PBEsol predicts that FeCoPt2(110) surface (space group Pmmm) (6.5 Å thick) has a mean distance to the nearest neighbour of 2.580 Å, a distance between the film's outermost nuclei of 4.268 Å and a shortest distance between two atoms of 2.566 Å.

HSE06 gives the (100) surface of Ge2Si (space group P21) (11.7 Å film, hydrogen-capped) a calculated smallest direct gap of 1.769 eV and a surface energy relative to the bulk and H2 molecules of 0.269 J/m².

SCAN+rVV10 predicts that RhIrPt2 (space group F222) has a volume of 14.1 Å³ per atom.

rSCAN predicts that AlGaPbBr6 (space group R3) (remark: doubtful: it includes the strain energy of another functional's geometry) has a formation energy of -1.16 eV per atom.

WC gives a Sb_Ti[0] center in Sc2Ti2BiSb (space group I4mm) (supercell of 30 atoms) a density of states within about 0.4 eV of the Fermi level of 1.015 states/eV per atom.

MACE-MPA-0 (machine-learned potential) predicts that a Re_Nb center in cubic perovskite BaNbO3 (space group Pm-3m) (1 of 8 replaced) has a substitution energy of 3.57 eV.

PET-MAD-S 1.6 (machine-learned potential) gives Ag2SiTe3 (space group Cm) a volume of 30.6 Å³ per atom.

r2SCAN gives a v_Pd[0] center (8-fold site) in Pd3Te4 (space group C2/m) (supercell of 28 atoms, under palladium-rich conditions) a formation energy of 0.60 eV.